Computed values

We ran LAK on r2SCAN geometries on an O atom (bonded to 3 In and 1 Zn; 3.31 Å from the defect) at an O vacancy (charge 0; the missing O was bonded to 1 In, 1 Ga and 1 Zn; nearest metals In at 1.6 Å, Ga at 1.7 Å, Zn at 1.8 Å, In at 3.7 Å and Zn at 4.0 Å) in low-density amorphous InGaZnO4 (4.75 g/cm³) (remark: such values missed their lab check; a learned potential made the glass; the sign means little, as η is near 1) and found that its electric quadrupole coupling constant C_Q of the O-17 nucleus is 2.11 MHz.